## AlHMe2 adsorbed on fluorinated α-Al2O3(0001), with 15.3 bridging F per nm², coverage 0.73 per nm², intact
r2SCAN+rVV10 results
shortest nonbonded distance from Al of the adsorbed species to F of the substrate surface: 2.55 Å